- bare GaN(10-10), surface Ga atom (bonded to 3 N, and to N of the adsorbate; level with the adsorbate-free surface's top heavy atom) beside reacted SiH3(NiPr2) (split into C6H16NSi (on Ga and N) and H (on Ga)), coverage 1.01 per nm²: PBEsol ΔSCF on r²SCAN+rVV10 geometries (remark: its lab check passed, but had no case like this; other products may be lower) ΔBE(Ga 2p3/2) vs. the substrate peak 0.39 eV